Computed values

1. monoclinic hafnium dioxide [No. 14], Hf self-interstitial (Hf(i)), charge +3, spin 1/2, about C1 symmetry, nucleus: O with 4 Hf at 2.04 to 2.22 Å, 2.04 Å from the atom with the most spin: r²SCAN on HSE06 geometries (remark: the sign means little, as η is near 1) quadrupole coupling eQVzz/h of ¹⁷O -1.58 MHz
2. α-quartz silicon dioxide [No. 154], C substitutional on O complexed with a Ge substitutional on Si (CO–GeSi), charge -1, spin 1/2, about C1 symmetry, nucleus: O with 1 Si at 1.59 Å and 1 Ge at 1.78 Å, 3.01 Å from the atom with the most spin: r²SCAN on HSE06 geometries quadrupole coupling eQVzz/h of ¹⁷O -5.47 MHz, net spin on the atom (in its Voronoi cell) 0.022 electrons